Calculated properties

| Compound | Case | Method | Remark | Internuclear distance of the oxygen-silicon bond [Å] | Bond length between surface O and adsorbate Hf [Å] |
|---|---|---|---|---|---|
| α-cristobalite SiO2(101) slab with single (Q3) silanols at a coverage of 4.9 nm⁻² | surface O atom (bonded to Si, and to Hf of the adsorbate; 0.3 Å below the adsorbate-free surface's top heavy atom) beside the adsorbed product of the step O-Hf(C5H5)(NMe2)2* → O-Hf(C5H5)(NMeCH2)* + HNMe2 (earlier: HfCp(NMe2)3 binds at O-H and loses NMe2 as HNMe2), coverage 0.61 per nm² | r²SCAN+rVV10 | the product may have lower forms | 1.60 | 1.97 |